First-principles data

Mo2SeS3 (P6_3/mmc, no. 194) by r²SCAN+rVV10 → ΔHf -0.94 eV atom⁻¹
LaCoBe (P4/nmm, no. 129) by r²SCAN → ΔHf 0.06 eV atom⁻¹